Simulation summary

Within HSE06 on r2SCAN geometries, an O atom (bonded to 1 In, 2 Ga and 1 Zn; 2.72 Å from the defect) at an O vacancy holding one H (charge +1; as H on metal; the missing O was bonded to 2 Ga and 1 Zn; nearest metals Zn at 2.2 Å, Ga at 2.2 Å, Ga at 2.4 Å, Zn at 2.8 Å and Ga at 3.2 Å) in InGaZnO4 with an amorphous structure (remark: such values missed their lab check; a learned potential made the glass) is found to have a quadrupole coupling C_Q of ¹⁷O of 3.33 MHz.
An O atom (bonded to 2 In and 1 Ga; 1.50 Å from the defect) at interstitial H (charge +1; as a hydroxyl; nearest metals Ga at 2.4 Å, In at 2.5 Å, Ga at 2.5 Å, In at 2.5 Å and In at 2.6 Å) in a-In-Ga-O (cation ratio In:Ga = 3:1) was studied in LAK on r2SCAN geometries (remark: such values missed their lab check; a learned potential made the glass; the structure isn't a minimum in HSE06), where its quadrupole coupling C_Q of ¹⁷O equals 2.99 MHz.
Within DFT-r2SCAN, an O atom (bonded to 3 In; 3.03 Å from the defect) at an O vacancy holding one H (charge +1; as H on metal; the missing O was bonded to 3 In and 1 Zn; nearest metals In at 2.0 Å, In at 2.4 Å, In at 2.5 Å, Zn at 2.9 Å and In at 3.4 Å) in amorphous multicomponent oxide with In, Ga and Zn cations in a mole ratio of 5:1:3 (remark: such values missed their lab check; a learned potential made the glass; the structure isn't a minimum in HSE06) is found to have a quadrupole coupling C_Q of ¹⁷O of 4.74 MHz and a field-gradient asymmetry η of 0.46.
An O atom (bonded to 3 In and 1 Zn; 3.96 Å from the defect) at interstitial H (charge +1; as a hydroxyl; nearest metals In at 2.5 Å, In at 2.6 Å, In at 2.6 Å, In at 2.9 Å and In at 3.1 Å) in amorphous multicomponent oxide with In, Ga and Zn cations in a mole ratio of 10:1:1 was studied in HSE06 on r2SCAN geometries (remark: such values missed their lab check; a learned potential made the glass), where its quadrupole coupling C_Q of ¹⁷O equals -1.35 MHz.
An O atom (of a hydroxyl; neighbours Zn at 1.99 Å (which has 4 O), Ga at 2.10 Å (5 O); H at 0.981 Å; 0.98 Å from the defect) at interstitial H (charge -1; as a hydroxyl; nearest metals Zn at 2.3 Å, Ga at 2.4 Å, Ga at 2.4 Å, In at 2.8 Å and In at 3.2 Å) in amorphous multicomponent oxide with In, Ga and Zn cations in a mole ratio of 1:3:2 was studied in HSE06 on r2SCAN geometries (remark: such values missed their lab check; a learned potential made the glass; metals trap two of the electrons, and in HSE06 such forms are almost never as stable as charge +1; includes a lasting rearrangement of the glass), where its quadrupole coupling C_Q of ¹⁷O equals -5.17 MHz and its field-gradient asymmetry η equals 0.76.
An O atom (bonded to 3 In and 1 Ga; 2.97 Å from the defect) at interstitial H (charge -1; as H on metal; nearest metals Ga at 1.9 Å, In at 2.0 Å, Zn at 2.5 Å, In at 3.0 Å and In at 3.1 Å) in amorphous In-Ga-Zn oxide (In:Ga:Zn = 2:1:1) was studied in HSE06 on r2SCAN geometries (remark: such values missed their lab check; a learned potential made the glass; usually not the lowest form at this charge), where its quadrupole coupling C_Q of ¹⁷O equals 3.51 MHz.
An O atom (bonded to 2 In and 2 Zn; 3.54 Å from the defect) at interstitial H (charge -1; as H on metal; nearest metals Zn at 1.7 Å, In at 1.9 Å, Zn at 2.6 Å, Zn at 2.8 Å and Zn at 3.2 Å) in a-In-Zn-O (cation ratio In:Zn = 1:3) was studied in DFT-r2SCAN (remark: such values missed their lab check; a learned potential made the glass; usually not the lowest form at this charge), where its quadrupole coupling C_Q of ¹⁷O equals -2.04 MHz and its field-gradient asymmetry η equals 0.43.
Within LAK on r2SCAN geometries, an O atom (bonded to 1 Ga and 2 Zn; to 1 Ga and 3 Zn without the defect; 2.86 Å from the defect) at an O vacancy holding one H (charge -1; as H on metal; the missing O was bonded to 2 Ga and 2 Zn; nearest metals Ga at 1.3 Å, Zn at 1.8 Å, Zn at 2.0 Å, Zn at 3.1 Å and Ga at 3.6 Å) in amorphous In-Ga-Zn oxide (In:Ga:Zn = 1:3:6) (remark: such values missed their lab check; a learned potential made the glass; metals trap two of the electrons, and in HSE06 such forms are almost never as stable as charge +1; includes a lasting rearrangement of the glass) is found to have a quadrupole coupling C_Q of ¹⁷O of 4.07 MHz.
Within LAK on r2SCAN geometries, an O atom (bonded to 2 In and 1 Ga at 1.83 to 2.14 Å) in amorphous multicomponent oxide with In, Ga and Zn cations in a mole ratio of 2:2:1 (defect-free quenched configuration #5) (remark: such values missed their lab check; a learned potential made the glass; the sign means little, as η is near 1) is found to have a quadrupole coupling C_Q of ¹⁷O of 4.79 MHz.
An O atom (bonded to 2 In and 1 Zn at 1.96 to 2.06 Å) in amorphous multicomponent oxide with In, Ga and Zn cations in a mole ratio of 2:1:3 (defect-free quenched configuration #2) was studied in LAK on r2SCAN geometries (remark: such values missed their lab check; a learned potential made the glass), where its quadrupole coupling C_Q of ¹⁷O equals -3.33 MHz.
An O atom (bonded to 3 In; 2.88 Å from the defect) at an O vacancy (charge +2; the missing O was bonded to 2 In and 1 Zn; nearest metals In at 1.9 Å, Zn at 2.0 Å, In at 2.2 Å, In at 3.0 Å and In at 3.2 Å) in a-In-Zn-O (cation ratio In:Zn = 5:1) was studied in LAK on r2SCAN geometries (remark: such values missed their lab check; a learned potential made the glass; the structure isn't a minimum in HSE06), where its quadrupole coupling C_Q of ¹⁷O equals 4.35 MHz.
An O atom (bonded to 1 Ga and 2 Zn; 3.26 Å from the defect) at interstitial H (charge -1; as H on metal; nearest metals Zn at 1.7 Å, Zn at 1.7 Å, Zn at 1.8 Å, In at 2.9 Å and Zn at 3.3 Å) in amorphous multicomponent oxide with In, Ga and Zn cations in a mole ratio of 5:1:6 was studied in LAK on r2SCAN geometries (remark: such values missed their lab check; a learned potential made the glass; usually not the lowest form at this charge; includes a lasting rearrangement of the glass; the sign means little, as η is near 1), where its quadrupole coupling C_Q of ¹⁷O equals -2.63 MHz.